Q: What does RPBE ΔSCF on r2SCAN+rVV10 geometries give for a Cl atom (bonded to Al, and to Al of the surface; one of 2 alike) of intact adsorbed AlCl3 on NiAl(110) (clean surface) (1.08 nm⁻² coverage) (remark: its lab check passed, but had no case like this)?
A: The core-level Cl 2p3/2 binding energy (from the Fermi level, calibrated to one measured line) is 198.92 eV.

Q: What does PBEsol ΔSCF on r2SCAN+rVV10 geometries give for a Cl atom (in a molecule with no bond to the surface; bonded to 2 F) of intact adsorbed ClF3 on (2×2)-O_fcc/Ir(111) at θ_O = 0.25 (0.98 nm⁻² coverage) (remark: its lab check passed, but had no case like this; partly dissociated, with a bond stretched by over 18%; at best metastable, as a reacted form is lower; a charge-transfer final state, so the main line may lie higher)?
A: The core-level Cl 2p3/2 binding energy (from the Fermi level, calibrated to one measured line) is 201.06 eV.

Q: What does r2SCAN ΔSCF on r2SCAN+rVV10 geometries give for a Cl atom (bonded to 3 Ru of the surface) of reacted SiHCl3 (split into Cl2Si (on O and Ru), H (on Ru) and Cl (on Ru)) on O-precovered Ru(0001) (0.25 ML, hcp sites, 2×2) (0.99 nm⁻² coverage) (remark: its lab check passed, but had no case like this; other products may be lower)?
A: The core-level Cl 2p3/2 binding energy (from the Fermi level, calibrated to one measured line) is 198.64 eV.

Task: estimate the PBEsol ΔSCF on r2SCAN+rVV10 geometries result for a Cl atom (bonded to Hf; one of 4 alike) of intact adsorbed HfCl4 on α-quartz SiO2(0001) with 9.7 geminal silanols per nm² (coverage 0.70 per nm²) (remark: its lab check passed, but had no case like this).
Answer: core-level Cl 2p3/2 binding energy (from the vacuum level of the adsorbate-free surface, calibrated to one measured line) 204.19 eV

Q: What does PBEsol ΔSCF on r2SCAN+rVV10 geometries give for a Cl atom (in CH3AlCl; bonded to Al) of reacted AlMe2Cl (split into CH3AlClF (with F from the slab, on F) and CH3 (on Si)) on Si(100)-(2×1):F with F–Si–Si–F dimers (0.85 nm⁻² coverage) (remark: its lab check passed, but had no case like this; other products may be lower)?
A: The core-level Cl 2p3/2 binding energy (from the vacuum level of the adsorbate-free surface, calibrated to one measured line) is 204.90 eV.

Q: What does r2SCAN ΔSCF on r2SCAN+rVV10 geometries give for a Cl atom (bonded to Hf; one of 4 alike) of intact adsorbed HfCl4 on AlN(10-10) surface with every topmost Al capped by one NH₂ and every topmost N by one H (1.08 nm⁻² coverage) (remark: its lab check passed, but had no case like this)?
A: The core-level Cl 2p3/2 binding energy (from the vacuum level of the adsorbate-free surface, calibrated to one measured line) is 202.48 eV.

Task: estimate the PBEsol ΔSCF on r2SCAN+rVV10 geometries result for a Cl atom (bonded to Al and 2 Ru of the surface; one of 2 alike) of reacted PCl3 (split into P (on Al and Ru) and 3 × Cl (on Al and Ru)) on RuAl(110) (clean surface) (1.00 nm⁻² coverage) (remark: its lab check passed, but had no case like this; other products may be lower).
Answer: core-level Cl 2p3/2 binding energy (from the Fermi level, calibrated to one measured line) 198.92 eV

Q: What does RPBE ΔSCF on r2SCAN+rVV10 geometries give for a Cl atom (bonded to 3 W of the surface; one of 3 alike) of reacted SiCl4 (split into ClSi (on W) and 3 × Cl (on W)) on bare W(110) (coverage 0.88 per nm²) (remark: its lab check passed, but had no case like this; other products may be lower)?
A: The core-level Cl 2p3/2 binding energy (from the Fermi level, calibrated to one measured line) is 199.58 eV.

Q: What does HSE06 ΔSCF on r2SCAN+rVV10 geometries give for a Cl atom (in Cl2Si; bonded to Si; one of 2 alike) of reacted SiCl4 (split into Cl2Si (on O) and 2 × Cl (on Al)) on bare a-Al₂O₃ (0.90 nm⁻² coverage) (remark: its lab check passed, but had no case like this; one small patch, and a learned potential made the glass; other products may be lower)?
A: The core-level Cl 2p3/2 binding energy (from the vacuum level of the adsorbate-free surface, calibrated to one measured line) is 206.53 eV.

Task: estimate the r2SCAN ΔSCF on r2SCAN+rVV10 geometries result for a Cl atom (in Cl4Ta; bonded to Ta, and to Hf of the surface; Cl-Ta 2.44 Å, Cl-surface Hf 2.81 Å) of the adsorbed product of the step O-H* + TaCl5 → O-TaCl4* + HCl on hydroxylated monoclinic HfO2(-111), with 2.3 terminal OH and 2.3 bridging OH per nm² (coverage 0.76 per nm²) (remark: its lab check passed, but had no case like this; the product may have lower forms).
Answer: core-level Cl 2p3/2 binding energy (from the vacuum level of the adsorbate-free surface, calibrated to one measured line) 203.72 eV

Task: estimate the RPBE ΔSCF on r2SCAN+rVV10 geometries result for a Cl atom (bonded to Si of the surface; one of 2 alike) of reacted Si2Cl6 (split into Cl4Si2 (on Ni and Si) and 2 × Cl (on Si)) on pristine NiSi(010) in the Pnma setting with b as the smallest lattice parameter (0.89 nm⁻² coverage) (remark: its lab check passed, but had no case like this; the thin slab distorts; the surface is metastable, as it has a lower form; other products may be lower).
Answer: core-level Cl 2p3/2 binding energy (from the Fermi level, calibrated to one measured line) 198.59 eV

Q: What does r2SCAN ΔSCF on r2SCAN+rVV10 geometries give for a Cl atom (bonded to Si, and to Si of the surface; Cl-Si 2.28 Å, Cl-surface Si 2.28 Å) of intact adsorbed SiCl4 on pristine β-Si₃N₄(0001) (0.67 nm⁻² coverage) (remark: its lab check passed, but had no case like this; the surface is metastable, as it has a lower form; at best metastable, as a reacted form is lower)?
A: The core-level Cl 2p3/2 binding energy (from the vacuum level of the adsorbate-free surface, calibrated to one measured line) is 206.14 eV.

Q: What does PBEsol ΔSCF on r2SCAN+rVV10 geometries give for a Cl atom (bonded to 3 Mo of the surface; one of 4 alike) of reacted SnCl4 (split into Sn (on Mo) and 4 × Cl (on Mo)) on clean Mo(110) (0.89 nm⁻² coverage) (remark: its lab check passed, but had no case like this; other products may be lower)?
A: The core-level Cl 2p3/2 binding energy (from the Fermi level, calibrated to one measured line) is 199.43 eV.

Q: What does HSE06 ΔSCF on r2SCAN+rVV10 geometries give for a Cl atom (bonded to Ti of the surface) of the adsorbed product of the step HfCl4 → HfCl3* + Cl* on bare (110)-oriented surface of rutile-structured TiO₂ (0.87 nm⁻² coverage) (remark: its lab check passed, but had no case like this; the product may have lower forms)?
A: The core-level Cl 2p3/2 binding energy (from the vacuum level of the adsorbate-free surface, calibrated to one measured line) is 204.01 eV.

Q: What does RPBE ΔSCF on r2SCAN+rVV10 geometries give for a Cl atom (in C3H7Cl2Si; bonded to Si) of reacted Si(nPr)Cl3 (split into C3H7Cl2Si (on Cu) and Cl (on Cu)) on clean Cu(111) (1.14 nm⁻² coverage) (remark: its lab check passed, but had no case like this; other products may be lower)?
A: The core-level Cl 2p3/2 binding energy (from the Fermi level, calibrated to one measured line) is 198.95 eV.

Task: estimate the RPBE ΔSCF on r2SCAN+rVV10 geometries result for a Cl atom (bonded to Al of the surface) of the adsorbed product of the step MoO2Cl2 → MoO2Cl* + Cl* on bare Al(111) (coverage 0.91 per nm²) (remark: its lab check passed, but had no case like this; not fully relaxed in its magnetic state; the product may have lower forms).
Answer: core-level Cl 2p3/2 binding energy (from the Fermi level, calibrated to one measured line) 198.21 eV